First-principles data

DFT-PBE predicts that the (11-20) surface of KNaGe7 in P3m1 (6.3 Å film) has a surface energy γ of 0.28 J/m2. SevenNet-l3i5 (machine-learned potential) gives ferroelectric orthorhombic HfO2(100) surface (7.9 Å thick film) a surface energy γ of 1.09 J/m2. TPSS gives ordered Hf0.5Ti0.5O2(100) surface in Pmn21 (3.9 Å thick film) (remark: doubtful: it includes the strain energy of another functional's geometry) a surface energy γ of 0.46 J/m2. DFT-PBE predicts that TaW2(001) surface in Fmmm (6.7 Å thick film) (remark: doubtful: it includes the strain energy of another functional's geometry) has a surface energy γ of 3.36 J/m2. WC predicts that the (001) surface of ZnSnO3 in C2/m (7.6 Å film) (remark: doubtful: it includes the strain energy of another functional's geometry) has a surface energy γ of 0.96 J/m2. DFT-PBEsol predicts that CHfNNb(11-20) surface in R3m (4.8 Å thick film) has a surface energy γ of 3.25 J/m2. PET-OMat-S (machine-learned potential) predicts that the (110) surface of B2 NiAl in Pm-3m (6.1 Å film) has a surface energy γ of 1.54 J/m2. PET-OMAD-S (machine-learned potential) gives CLi4SrTe(11-20) surface in R3m (10.6 Å thick film) (remark: doubtful: the cells may differ in a second way, such as a distortion that only some of them made, so their differences needn't come from the stated change) a surface energy γ of 0.34 J/m2.